Calculated properties

formula  case  theory  remark  result
wurtzite CdS (P63mc) with Ga on 6.25% of the Cd sites (1.2×10²¹ cm⁻³)  periodic array of neutral dopants, at the undoped r2SCAN+rVV10 lattice, no spin-orbit coupling  r²SCAN  not checked against measurements  Bloch character of the unfolded band at the Fermi energy 70 %; proportion of the band's wavefunction weight on Ga sites at E = EF 19 %; wavefunction weight of the undoped band on the replaced atom at kF 2.9 %
hexagonal 2H-MoTe2 (P63/mmc) with Mo sites 2% occupied by V (2.6×10²⁰ dopants/cm³)  periodically doped bulk layered solid, neutral dopants, cell held at the pristine r2SCAN+rVV10 size and shape, no spin-orbit interaction  r²SCAN on r²SCAN+rVV10 geometries  not checked against measurements  Bloch character of the unfolded band at the Fermi energy 70 %; proportion of the band's wavefunction weight on V sites at E = EF 8.6 %; wavefunction weight of the undoped band on the replaced atom at kF 1.4 %